Simulation summary

| Formula | Space group | Functional | Remark | ΔH_f [eV per atom] |
|---|---|---|---|---|
| Mo3S2Te6Ti | P3m1 | HSE06 | doubtful: it includes the strain energy of another functional's geometry | -0.5 |
| In3GaTeSe3 | R3m | TM | doubtful: it includes the strain energy of another functional's geometry | -0.4 |
| FeHfLiO6Ti | R3 | r2SCAN | - | -2.8 |
| Fe2Ni | Cmcm | PET-OMat-S (machine-learned potential) | - | 0.0 |
| Co3Sn4 | R-3m | PBEsol | - | 0.0 |
| C2N2Nb3Ru | P3m1 | HSE06 | - | -0.4 |
| AgAu5In2 | Pmm2 | PBEsol | - | -0.1 |
| Zr2TaMoGe2 | Pmc21 | r2SCAN | - | -0.7 |
| GePdPt3Si3 | R3m | vdW-DF-cx | doubtful: it includes the strain energy of another functional's geometry | -0.5 |
| Nb3ReS8 | P-6m2 | rev-vdW-DF2 | - | -1.0 |
| PtSe4W | C2/m | rev-vdW-DF2 | - | -0.2 |
| Al10NbNi2TaTi2 | I4/mmm | SevenNet-l3i5 (machine-learned potential) | - | -0.4 |
| Mg2Pb5S5Se2 | Cm | TPSS | doubtful: it includes the strain energy of another functional's geometry | -0.8 |
| ordered GaSe0.5S0.5 | P-6m2 | r2SCAN+D3(BJ) | - | -0.7 |
| GaIn6Sb7 | R3 | SevenNet-l3i5+D3(BJ) (machine-learned potential) | - | 0.0 |
| HfNbSi4Ti2 | Pmmm | PBEsol | - | -0.5 |
| As2Bi6In3Sb | C2/m | PET-MAD-S 1.6 (machine-learned potential) | - | 0.1 |
| AgCu2Rh | Pmm2 | r2SCAN | - | 0.1 |
| Mn3AsCl2Br | Pm | PBEsol | - | -0.3 |
| Al2GaInO6 | Cm | r2SCAN+D3(BJ) | doubtful: it includes the strain energy of another functional's geometry | -2.6 |
| Cu5Pt4Rh | C2/m | r2SCAN | - | -0.1 |
| Al8CoGa4PtY2 | I4/mmm | SevenNet-l3i5 (machine-learned potential) | - | -0.6 |
| cesium metaarsenite | P3_121 | TPSS | - | -1.4 |
| CdMgO4Zn2 | Pm | MACE-MPA-0 (machine-learned potential) | - | -1.7 |